DFT results

| Formula | System | Method | Remark | Expansion across the wall [pm] |
|---|---|---|---|---|
| 180° ferroelectric domain wall lying in the (314̄0) plane of wurtzite AlN | at +2% biaxial strain transverse to the polar axis, IDB* domain wall, kink-to-kink distance 3½ cells, step carried by the kinks already present | r²SCAN+rVV10 | this method missed its lab check | 4 |
| 180° ferroelectric domain wall lying in the (314̄0) plane of wurtzite AlP | at -3% biaxial strain transverse to the polar axis, IDB* domain wall, kink-to-kink distance 3½ cells, step carried by the kinks already present | r²SCAN+rVV10 | this method missed its lab check | 6 |
| 180° ferroelectric domain wall lying in the (112̄0) plane of wurtzite CuBr | armchair inversion domain boundary | r²SCAN+rVV10 | this method missed its lab check | -15 |
| 180° ferroelectric domain wall lying in the (101̄0) plane of wurtzite MgTe | zigzag IDB* | r²SCAN+rVV10 | this method missed its lab check | 7 |
| 180° ferroelectric domain wall lying in the (101̄0) plane of wurtzite InN | zigzag polarity-inversion boundary (IDB*), +4% strain along both axes perpendicular to the polar axis | r²SCAN+rVV10 | this method missed its lab check; one structure has almost no gap | 6 |
| the 180° domain wall on (31-40) in wurtzite ZnS | an IDB* with a kink every 3½ cells, whose step moves those kinks, at +2% biaxial strain across the polar axis | r²SCAN+rVV10 | this method missed its lab check | 9 |
| 180° ferroelectric domain wall lying in the (101̄0) plane of wurtzite GaP | zigzag polarity-inversion boundary (IDB*), -3% strain along both axes perpendicular to the polar axis | r²SCAN+rVV10 | this method missed its lab check | 6 |
| the 180° domain wall on (31-40) in wurtzite GaN | an IDB* with a kink every 3½ cells, whose step moves those kinks, at -2% biaxial strain across the polar axis | r²SCAN+rVV10 | this method missed its lab check | 5 |
| 180° ferroelectric domain wall lying in the (112̄0) plane of wurtzite BeO | armchair inversion domain boundary | r²SCAN+rVV10 | this method missed its lab check | 3 |
| 180° ferroelectric domain wall lying in the (314̄0) plane of wurtzite CdSe | IDB* inversion domain boundary, kinks every 3½ unit cells, wall step by motion of these kinks | r²SCAN+rVV10 | this method missed its lab check | 12 |
| 180° ferroelectric domain wall lying in the (314̄0) plane of wurtzite AgI | IDB* inversion domain boundary, kinks every 3½ unit cells, wall step by motion of these kinks | r²SCAN+rVV10 | this method missed its lab check | -23 |
| 180° ferroelectric domain wall lying in the (314̄0) plane of wurtzite ZnO | at +3% biaxial strain transverse to the polar axis, IDB* domain wall, kink-to-kink distance 3½ cells, step carried by the kinks already present | r²SCAN+rVV10 | this method missed its lab check | 6 |
| the 180° domain wall on (10-10) in wurtzite CdS | the zigzag inversion boundary IDB*, at +3% biaxial strain across the polar axis | r²SCAN+rVV10 | this method missed its lab check | 9 |
| 180° ferroelectric domain wall lying in the (112̄0) plane of wurtzite SiC | {11-20} inversion domain boundary, biaxially strained by -2% in the plane normal to [0001] | r²SCAN+rVV10 | this method missed its lab check | 3 |